Simulation summary

- Fe3CoB2 (No. 42), +1.6% biaxial strain in the (010) plane: LDA lattice parameter a 4.154 Å, cell parameter along the b axis 6.845 Å, lattice constant c 7.113 Å, density ρ 8.148 g/cm^3, mean NN distance 2.102 Å, shortest B–neighbor distance in the first coordination shell 2.077 Å
- W2SSeTe2 (No. 156), -3% biaxial strain in the (0001) plane: HSE06@PBE calculated electronic band gap 1.01 eV
- TaSnPt2Se8 (No. 10): r2SCAN+D3(BJ) cell volume per atom 23.1 Å³ per atom
- InB3Sb4 (No. 215): vdW-DF-cx E_form 0.51 eV/atom
- Pd2TeSe (No. 187): SevenNet-l3i5 (machine-learned potential) lowest ω_opt(Γ) (< 0 if imaginary) -90.46 cm-1
- B2 NiAl (Pm-3m), -2% uniaxial strain along [110]: PBE density of states within about 0.2 eV of the Fermi energy 0.424 states/eV per atom, average vF 6.896 10⁵ m/s, E(ε) − E(0) 3.581 meV atom⁻¹, applied uniaxial stress (σ > 0 for tension) -4.297 GPa
- HfZrNb2Se8, atomically thin sheet: PBEsol density of states within about 0.2 eV of the Fermi energy 0.437 states/eV per atom
- Pb2ZrSnO6 (Pmm2): PBE (remark: doubtful: it includes the strain energy of another functional's geometry) E_form -1.85 eV/atom